[PBEsol ΔSCF on HSE06 geometries] bilayer of a-HfO2 on top of a-In3GaZn2O8, O atom (bonded to 3 In at 2.16 to 2.39 Å and 1 Hf at 2.19 Å; 4.6 Å from the defect's centre; 1.1 Å into the amorphous In3GaZn2O8 from the interface) at an O vacancy (charge 0; 0.5 Å into the amorphous In3GaZn2O8 from the interface) in a stack (remark: atoms' shifts narrowly missed their lab check; one small model of the interface): ΔBE (O 1s, same atom, with defect minus without) = 0.08 eV, ΔE_B^initial(O 1s) vs. the same atom without the defect = 0.02 eV, core-hole screening contribution to the O 1s shift with respect to the same atom in the absence of the defect = 0.06 eV
[LAK ΔSCF on r2SCAN geometries] amorphous ternary oxide containing gallium and zinc in a mole ratio of 5 to 1, O atom (neighbours Ga at 1.84 Å (which has 4 O), Ga at 1.95 Å (4 O), Ga at 2.09 Å (4 O); 1.99 Å from the defect) at an O vacancy (charge +2; the missing O was bonded to 3 Ga; nearest metals Ga at 1.7 Å, Ga at 2.4 Å, Ga at 2.7 Å, Ga at 2.9 Å and Ga at 3.2 Å) (remark: not checked against measurements; a learned potential made the glass; without the cell's charged background, about 0.2 eV higher per unit of positive charge): O 1s BE shift vs. mean O BE of the defect-free film = 0.56 eV
[HSE06 ΔSCF] Ge(001) with an overlayer of GeO2, O atom (bonded to 2 Ge at 1.69 to 1.88 Å with an angle of 122°; 1.9 Å from the defect's centre; 5.3 Å into the amorphous GeO2 from the interface) at a Ge dangling bond (backed by three O) (charge -1; 3.4 Å into the amorphous GeO2 from the interface) in a stack (remark: atoms' shifts narrowly missed their lab check; one small model of the interface): O 1s XPS peak shift toward higher binding energy from the average position inside the amorphous GeO2 before the defect is introduced = -2.16 eV
[PBEsol ΔSCF on HSE06 geometries] Hf0.5Zr0.5O2/SiO2 on a (001)-oriented silicon substrate, O atom (bonded to 3 Zr at 2.07 to 2.38 Å and 1 Hf at 2.15 Å; 2.4 Å from the defect's centre; 2.7 Å into the amorphous Hf0.5Zr0.5O2 from the SiO2/Hf0.5Zr0.5O2 interface nearest the channel's lower face) at an O vacancy (charge 0; 0.9 Å into the amorphous Hf0.5Zr0.5O2 from the SiO2/Hf0.5Zr0.5O2 interface nearest the channel's lower face) in a stack (remark: atoms' shifts narrowly missed their lab check; one small model of the interface; a final state kept from drawing electrons into an empty level; includes this model's interface dipole): O 1s binding energy shift with respect to the average peak position within the amorphous SiO2 on top of the channel without the defect = -1.01 eV, initial-state part of the O 1s CLS referenced to the defect-free amorphous SiO2 mean line on the channel's upper face = 0.44 eV, final-state (core-hole screening) term of the O 1s binding-energy shift relative to the average line in the amorphous SiO2 on the channel's top face without the defect = -1.45 eV
[PBEsol ΔSCF on HSE06 geometries] amorphous HfO2 on amorphous InGa3Zn2O8, O atom (bonded to 1 Al at 1.94 Å, 1 Ga at 2.10 Å and 2 Hf at 2.27 to 2.28 Å; bonded to the added Al; 0.9 Å into the amorphous InGa3Zn2O8 from the interface) at Al on Ga's site with added H (charge +1; 1.4 Å into the amorphous InGa3Zn2O8 from the interface) in a stack (remark: atoms' shifts narrowly missed their lab check; one small model of the interface): ΔBE (O 1s, same atom, with defect minus without) = 0.23 eV, ΔE_B^initial(O 1s) vs. the same atom without the defect = 0.09 eV, core-hole screening contribution to the O 1s shift with respect to the same atom in the absence of the defect = 0.14 eV
[r2SCAN ΔSCF] amorphous InGaZnO_x (In/Ga/Zn molar ratio 3/1/1), O atom (of a hydroxyl; neighbours In at 2.18 Å (which has 6 O), In at 2.21 Å (6 O), In at 2.44 Å (6 O); H at 0.994 Å; 0.99 Å from the defect) at interstitial H (charge +1; as a hydroxyl; nearest metals Zn at 2.2 Å, In at 2.4 Å, In at 2.6 Å, Ga at 2.6 Å and In at 2.9 Å) (remark: a learned potential made the glass; without the cell's charged background, about 0.2 eV higher per unit of positive charge): O 1s BE shift vs. mean O BE of the defect-free film = 1.15 eV
[r2SCAN ΔSCF] amorphous In-Ga-Zn oxide (In:Ga:Zn = 1:1:4), O atom (neighbours Zn at 1.96 Å (which has 4 O), Zn at 2.00 Å (4 O), In at 2.13 Å (5 O), In at 2.19 Å (5 O)), defect-free, quenched sample 5 (remark: not checked against measurements; a learned potential made the glass): O 1s BE shift vs. mean O BE of the defect-free film = -0.28 eV
[r2SCAN ΔSCF on HSE06 geometries] Si(111) with an overlayer of SiO2, O atom (bonded to 2 Si at 1.63 to 1.64 Å with an angle of 150°; 0.0 Å from the defect's centre; 4.2 Å into the amorphous SiO2 from the interface) at an O dangling bond (backed by one Si) (charge +1; 4.2 Å into the amorphous SiO2 from the interface) in a stack (remark: atoms' shifts narrowly missed their lab check; one small model of the interface; atoms move off their sites; the defect has rebonded away from its first site; not converged with the cell's size): ΔBE (O 1s, same atom, with defect minus without) = -0.30 eV
[PBEsol ΔSCF on r2SCAN geometries] monoclinic ZrO2 in P21/c, Cl on O's site next to Mg on Zr's site, charge +3, on the O site with 3 Zr at 2.05 to 2.16 Å, atom: O with 1 Cl at 1.65 Å, 1 Mg at 2.18 Å and 2 Zr at 2.28 to 2.72 Å, 1.7 Å from the defect (remark: such values missed their lab check; less sure, as charge may have moved towards the hole): O 1s XPS chemical shift vs. the equivalent site in the defect-free crystal = 2.83 eV, O 1s binding energy minus its site-averaged value in the defect-free lattice = 2.60 eV
[PBEsol ΔSCF on HSE06 geometries] amorphous Al2O3 on amorphous SiO2, O atom (bonded to 1 Si at 1.60 Å and 1 Al at 1.76 Å with an angle of 131°; 5.1 Å from the defect's centre; 0.5 Å into the amorphous Al2O3 from the interface) at an O vacancy (charge 0; 2.6 Å into the amorphous Al2O3 from the interface) in a stack (remark: atoms' shifts narrowly missed their lab check; one small model of the interface): O 1s XPS peak shift toward higher binding energy from the average position inside the amorphous Al2O3 before the defect is introduced = -0.52 eV, initial-state O 1s CLS vs. the mean line of the defect-free a-Al2O3 interior = -0.67 eV, O 1s binding energy shift arising from final-state effects, relative to the average line inside the amorphous Al2O3 in the absence of the defect = 0.15 eV
[PBEsol ΔSCF on r2SCAN+rVV10 geometries] bare (110) surface of rutile TiO2, O atom (in CH3O; bonded to C, and to Ti of the surface) of the adsorbed product of the step MeOH → OMe* + H* (MeOH dissociates at a bond to H), 0.87 nm⁻² coverage (remark: not checked against measurements; the product may have lower forms): O 1s core-level shift relative to O bonded to H and C in gas-phase methanol = -2.08 eV
[r2SCAN ΔSCF on HSE06 geometries] amorphous Al2O3 on amorphous In3GaZn2O8, O atom (bonded to 1 N at 1.42 Å and 2 In at 2.17 to 2.23 Å; bonded to the added N; 6.9 Å into the amorphous In3GaZn2O8 from the other interface) at an O vacancy with added N (charge +4; spin moment 1 μB; 6.9 Å into the amorphous In3GaZn2O8 from the interface) in a stack (remark: atoms' shifts narrowly missed their lab check; one small model of the interface; the mean of any spin-split line; includes a wider rearrangement of the stack; an unsure alignment; atoms move off their sites): ΔBE (O 1s, same atom, with defect minus without) = 3.39 eV
[HSE06 ΔSCF on r2SCAN geometries] amorphous ternary oxide containing indium and gallium in a mole ratio of 2 to 1, O atom (of a hydroxyl; neighbours In at 2.12 Å (which has 6 O), In at 2.17 Å (6 O), In at 2.34 Å (6 O); H at 0.998 Å; 1.0 Å from the defect) at interstitial H (charge +1; as a hydroxyl; nearest metals In at 2.4 Å, In at 2.4 Å, In at 2.7 Å, Ga at 2.7 Å and Ga at 2.9 Å) (remark: a learned potential made the glass; without the cell's charged background, about 0.2 eV higher per unit of positive charge): O 1s BE shift vs. mean O BE of the defect-free film = 1.44 eV
[HSE06 ΔSCF on r2SCAN geometries] amorphous Ga-Zn oxide (Ga:Zn = 2:1), O atom (neighbours Ga at 1.90 Å (which has 4 O), Ga at 1.90 Å (4 O), Ga at 1.95 Å (4 O); 2.37 Å from the defect) at an O vacancy (charge +2; the missing O was bonded to 2 Ga and 2 Zn; nearest metals Ga at 2.2 Å, Zn at 2.4 Å, Ga at 2.4 Å, Zn at 2.7 Å and Zn at 2.8 Å) (remark: not checked against measurements; a learned potential made the glass; without the cell's charged background, about 0.2 eV higher per unit of positive charge): O 1s BE shift vs. mean O BE of the defect-free film = 0.63 eV
[PBEsol ΔSCF on r2SCAN+rVV10 geometries] bare β-Ga2O3(010), O atom (bonded to H and C, and to Ga of the surface; donating an H bond to O) of intact adsorbed MeOH, coverage 0.73 per nm² (remark: not checked against measurements; the surface is metastable, as it has a lower form): O 1s core-level shift relative to O bonded to H and C in gas-phase methanol = -0.16 eV
[LAK ΔSCF on r2SCAN geometries] amorphous InGaZnO_x (In/Ga/Zn molar ratio 2/1/2), O atom (neighbours Zn at 1.95 Å (which has 4 O), Ga at 2.02 Å (4 O), In at 2.18 Å (5 O), Zn at 2.23 Å (4 O); 2.81 Å from the defect) at an O vacancy holding one H (charge +1; as H on metal; the missing O was bonded to 1 Ga and 3 Zn; nearest metals Zn at 2.0 Å, Zn at 2.2 Å, Ga at 2.3 Å, Zn at 2.7 Å and Zn at 3.3 Å) (remark: not checked against measurements; a learned potential made the glass; without the cell's charged background, about 0.2 eV higher per unit of positive charge): O 1s BE shift vs. mean O BE of the defect-free film = 0.77 eV